Calculated properties

YInO3 (space group P63cm), (21-30) surface by DFT (r2SCAN) → surface energy 1.18 J/m²